Calculated properties

Fe9PdCo2 [P4/mmm, No. 123] was studied in EAM (force field) (remark: without LO-TO splitting), where its highest optical phonon frequency at Γ equals 314 cm-1.

Cd2Ag2La [I4/mmm, No. 139] was studied in PET-MAD-S 1.6 (machine-learned potential) (remark: without LO-TO splitting), where its highest optical phonon frequency at Γ equals 170 cm-1.

Within PET-OMat-S (machine-learned potential), TaPt4Ni4 [I4/mmm] (remark: without LO-TO splitting) is found to have a highest optical phonon frequency at Γ of 211 cm-1.

InFe3 [Fm-3m, No. 225] was studied in DFT-r2SCAN (remark: without LO-TO splitting), where its highest optical phonon frequency at Γ equals 257 cm-1.